Crystal, Space group, System, Functional, Remark, Result
Al2Cu3Ti, #194, "neutral point defect V_Ti, periodic cell with 48 atoms", DFT-r2SCAN, -, mean radial displacement of the defect's first coordination shell (positive outward) -0.015 Å; maximum host-atom displacement Δr_max 0.059 Å
W8Ta, #139, "neutral point defect Ta_W (next to 8 W), periodic cell with 27 atoms", DFT-r2SCAN, -, mean radial displacement of the defect's first coordination shell (positive outward) 0.018 Å; maximum host-atom displacement Δr_max 0.019 Å
La2NTe, Cccm, "neutral N vacancy, 32-atom cell", DFT-r2SCAN, -, mean radial displacement of the defect's first coordination shell (positive outward) 0.178 Å; maximum host-atom displacement Δr_max 0.180 Å
Bi4Sb2SeTe8, #156, "neutral point defect V_Bi (site 2 of 4), periodic cell with 45 atoms", r2SCAN+D3(BJ), -, mean radial displacement of the defect's first coordination shell (positive outward) -0.056 Å; maximum host-atom displacement Δr_max 0.311 Å
ordered Sr0.5Ca0.5Ga2, #216, "neutral point defect Sr_Ca, periodic cell with 48 atoms", DFT-r2SCAN, -, mean radial displacement of the defect's first coordination shell (positive outward) 0.029 Å; maximum host-atom displacement Δr_max 0.037 Å
Ga6RhSr, #123, "neutral point defect V_Ga (5-fold site), periodic cell with 32 atoms", DFT-r2SCAN, -, mean radial displacement of the defect's first coordination shell (positive outward) -0.062 Å; maximum host-atom displacement Δr_max 0.083 Å
NiPd3S4, #84, "neutral point defect V_S, periodic cell with 32 atoms", DFT-r2SCAN, -, mean radial displacement of the defect's first coordination shell (positive outward) -0.054 Å; maximum host-atom displacement Δr_max 0.120 Å
Ge5Si2, #160, "neutral point defect V_Ge (site 3 of 10), periodic cell with 42 atoms", DFT-r2SCAN, doubtful: a label or description may not fit the structure that was computed, mean radial displacement of the defect's first coordination shell (positive outward) -0.607 Å; maximum host-atom displacement Δr_max 2.270 Å
Pd14FeTa, #123, "neutral point defect V_Pd (site 5 of 5), periodic cell with 32 atoms", DFT-PBEsol, -, mean radial displacement of the defect's first coordination shell (positive outward) -0.046 Å; maximum host-atom displacement Δr_max 0.116 Å
ScSb3Se6, #8, "neutral point defect V_Sb (site 2 of 3), periodic cell with 30 atoms", r2SCAN+D3(BJ), -, mean radial displacement of the defect's first coordination shell (positive outward) 0.030 Å; maximum host-atom displacement Δr_max 0.218 Å
gallium(II) sulfide, #58, "neutral point defect V_Ga, periodic cell with 64 atoms", DFT-r2SCAN, -, mean radial displacement of the defect's first coordination shell (positive outward) 0.084 Å; maximum host-atom displacement Δr_max 0.744 Å
Al3Ni2CoRu2, #160, "neutral point defect Ni_Co, periodic cell with 32 atoms", DFT-r2SCAN, -, mean radial displacement of the defect's first coordination shell (positive outward) 0.000 Å; maximum host-atom displacement Δr_max 0.016 Å
magnesium indium selenide, #111, "neutral point defect In_Mg, periodic cell with 28 atoms", DFT-r2SCAN, -, mean radial displacement of the defect's first coordination shell (positive outward) 0.040 Å; maximum host-atom displacement Δr_max 0.044 Å
ZrYN2, #123, "neutral point defect V_Y, periodic cell with 32 atoms", DFT-r2SCAN, -, mean radial displacement of the defect's first coordination shell (positive outward) 0.059 Å; maximum host-atom displacement Δr_max 0.090 Å
Sc2MgCSb, #123, "neutral point defect Mg_Sc, periodic cell with 30 atoms", DFT-r2SCAN, -, mean radial displacement of the defect's first coordination shell (positive outward) -0.021 Å; maximum host-atom displacement Δr_max 0.070 Å
ordered Cd0.5Hg0.5Se0.75Te0.25, #156, "neutral point defect V_Hg (next to 4 Se), periodic cell with 32 atoms", DFT-r2SCAN, -, mean radial displacement of the defect's first coordination shell (positive outward) -0.189 Å; maximum host-atom displacement Δr_max 0.286 Å
SnSrS2F, #129, "neutral point defect S_Sn, periodic cell with 40 atoms", DFT-r2SCAN, doubtful: the result may have an error that comes from the set-up or the analysis, mean radial displacement of the defect's first coordination shell (positive outward) -0.091 Å
YMg6Ca, #123, "neutral point defect Y_Mg (site 2 of 2), periodic cell with 32 atoms", DFT-r2SCAN, -, mean radial displacement of the defect's first coordination shell (positive outward) 0.045 Å; maximum host-atom displacement Δr_max 0.083 Å
ordered In0.375Ga0.625Se, #156, "neutral point defect V_Ga (site 3 of 5), periodic cell with 64 atoms", r2SCAN+D3(BJ), -, mean radial displacement of the defect's first coordination shell (positive outward) -0.539 Å; maximum host-atom displacement Δr_max 1.160 Å
Rh3YP, #107, "neutral point defect V_Y, periodic cell with 25 atoms", DFT-r2SCAN, -, mean radial displacement of the defect's first coordination shell (positive outward) -0.020 Å; maximum host-atom displacement Δr_max 0.188 Å
Au4RhSc5, #123, "neutral point defect Sc_Au (8-fold site), periodic cell with 40 atoms", DFT-r2SCAN, -, mean radial displacement of the defect's first coordination shell (positive outward) 0.110 Å; maximum host-atom displacement Δr_max 0.376 Å
Ge3Si2C, #156, "neutral point defect Si_Ge (next to 1 C), periodic cell with 54 atoms", DFT-r2SCAN, -, mean radial displacement of the defect's first coordination shell (positive outward) -0.044 Å; maximum host-atom displacement Δr_max 0.055 Å
MnBa2S3, #62, "neutral point defect V_Ba (10-fold site), periodic cell with 48 atoms", DFT-r2SCAN, not the ground state, mean radial displacement of the defect's first coordination shell (positive outward) 0.064 Å; maximum host-atom displacement Δr_max 0.226 Å
CoRh4Fe, #47, "neutral point defect Fe_Rh (next to 4 Fe and 8 Rh), periodic cell with 48 atoms", DFT-r2SCAN, -, mean radial displacement of the defect's first coordination shell (positive outward) -0.010 Å; maximum host-atom displacement Δr_max 0.035 Å